RhCu2Zn5 intermetallic (C2/m), Rh_Zn[0] (next to 4 Cu, 2 Rh and 6 Zn), 32-atom supercell; PBEsol; density of states N(E) averaged over approximately EF ± 0.4 eV 0.314 states/eV per atom
CaAg2In intermetallic (Fm-3m), (1 1 0) slab, 7.3 Å thick; HSEsol; calculated E_gap 0.0 eV
Ta3NbC2N2(11-20) slab (P-6m2), 6.0 Å thick; N12; work function φ 3.9 eV
YNpSb2 (yttrium neptunium antimonide) (P4/mmm); PBEsol+SOC; density of states N(E) averaged over approximately EF ± 0.4 eV 1.525 states/eV per atom; maximum site-projected spin moment 3.335 Bohr magnetons; largest absolute orbital contribution to an atom's magnetic moment 4.077 Bohr magnetons; mixing energy relative to NpSb and YSb in the Fm-3m structure 2.486 meV/atom
La2Pd3PtAgGa3 (Cm); HSE06; density of states N(E) averaged over approximately EF ± 0.4 eV 0.463 states/eV per atom
AlB4P3As2 (R3m), Sb substituting for P (site 1 of 3), 1 in 12; SevenNet-l3i5 (machine-learned potential); substitution energy E_sub 1.4 eV
AgGa2AsSe2 (I-4m2), Ge_Ga, 1 in every 10 substituted; HSE06 (remark: doubtful: it includes the strain energy of another functional's geometry); substitution energy E_sub 1.8 eV
Sr3Mg4Y (P4/mmm), neutral Sr interstitial, 32-atom cell; r2SCAN (remark: doubtful: the result may have an error that comes from the set-up or the analysis); greatest distance moved by any host atom 2.506 Å
Al3B2P5 (R3m), Ga_Al (site 2 of 3), 1 in every 9 substituted; r2SCANh; calculated largest eigenvalue gap in the neighborhood of the Fermi level 1.691 eV; calculated E_LUMO − E_HOMO 1.691 eV
barium iron tantalate (P4/mmm), Ba_i[0], 30-atom supercell; PBEsol+DMFT (remark: not the ground state); maximum dynamically screened moment of a d shell in the paramagnetic state 4.732 Bohr magnetons; maximum instantaneous local moment of a d shell 4.758 Bohr magnetons
Sr6ZrO8 (strontium zirconium oxide) (Fm-3m); SevenNet-l3i5 (machine-learned potential); atomic volume 18 Å³ per atom
CaSnN2 (calcium tin nitride) (I-42d), C_N, 1 in every 16 substituted; PBEsol; calculated E_LUMO − E_HOMO 0.274 eV
Zr3In intermetallic, (0001)-oriented slab, about 10 Å thick, with lead in place of the outermost indium; LDA; density of states N(E) averaged over approximately EF ± 0.2 eV 1.260 states/eV per atom
SrPdSi3 (strontium palladium silicide) (I4mm); PBEsol; K0 97 GPa
Au2Ag (I4/mmm), (001) surface, 6.1 Å film; r2SCAN+SOC (remark: doubtful); work function φ 5.0 eV
CdHg2Zn2S5 (cadmium mercury zinc sulfide) (Cm); r2SCAN; heat of formation -0.6 eV atom⁻¹
Ca2Ni2Ga3 intermetallic (C2/m), (1 0 0) slab, 8.9 Å thick; SG4 (remark: doubtful: it includes the strain energy of another functional's geometry); surface energy σ 1.1 J/m2
sodium iodate (Pnma); HSEsol; calculated lowest direct band-gap energy E_dir 5.450 eV
Hf2ZrIr9 (P4/mmm), Ta substituting for Hf, 1 in 4; r2SCAN (remark: doubtful); substitution energy E_sub 0.2 eV
YSc4In3N8 (yttrium scandium indium nitride) (P2/m), Ca_Sc (site 2 of 2), 1 in every 12 substituted; HSE06; calculated largest eigenvalue gap in the neighborhood of the Fermi level 2.215 eV; calculated E_LUMO − E_HOMO 0.000 eV
Hf4GeSi (P4/mcc); r2SCAN; density of states N(E) averaged over approximately EF ± 0.4 eV 0.395 states/eV per atom
double perovskite Ba2YMoO6, Co_Y, 1 in every 4 substituted; r2SCAN; density of states N(E) averaged over approximately EF ± 0.4 eV 0.213 states/eV per atom; net μ_spin per cell 0.004 Bohr magnetons; maximum site-projected spin moment 2.341 Bohr magnetons
Mg2ZnS2Se (Cmc21), Bi_Zn, 1 in every 8 substituted; LDA; net μ_spin per cell 1.002 Bohr magnetons; maximum site-projected spin moment 0.382 Bohr magnetons
Nb4ZnC2P (P-6m2), Ga_Zn, 1 in every 4 substituted; PBEsol; density of states N(E) averaged over approximately EF ± 0.4 eV 0.351 states/eV per atom
Cu2Al intermetallic (P-3m1), (10-10) slab, 10.7 Å thick; HISS (remark: doubtful: it includes the strain energy of another functional's geometry); surface energy σ 1.8 J/m2
CsNaPH (P3m1), Ca substituting for Na, 1 in 9; r2SCAN+D3(BJ); substitution energy E_sub 0.0 eV
Y2CdSe4 (yttrium cadmium selenide) (I41/amd), Cl_Se, 1 in every 16 substituted; LDA (remark: doubtful: it includes the strain energy of another functional's geometry); substitution energy E_sub -0.6 eV
Ru3CuAl8 intermetallic (Immm), (0 1 0) slab, 12.5 Å thick; HSE06; calculated E_gap 0.0 eV
Ba3SiI2(0 1 0) slab (Fddd), 6.9 Å thick; HISS; EA 1.8 eV
Hf4Cr3C2N5 (R3m), Zr_Hf (site 3 of 4), 25% Zr doping; PBEsol+DMFT; maximum dynamically screened moment of a d shell in the paramagnetic state 2.237 Bohr magnetons; maximum instantaneous local moment of a d shell 2.640 Bohr magnetons
Sc3AlN4 (Pmmn); vdW-DF-C09 (remark: doubtful: it includes the strain energy of another functional's geometry); heat of formation -2.2 eV atom⁻¹
strontium selenite(1 0 0) slab (P21/m), 4.2 Å thick; PBEsol; EA 1.7 eV